DFT results

Within optB88-vdW//rev-vdW-DF2, BOH on W(110) (remark: the same calculation in rev-vdW-DF2 missed its lab check) is found to have a ΔEf (vs. BH3(g), H2O(g), H2(g)) of -2.51 eV.
Within rev-vdW-DF2, CH2COH* dissociation to CH2CO* + H* at the (111) surface of iridium (remark: not checked against measurements) is found to have a reaction energy with each species adsorbed separately of -0.07 eV.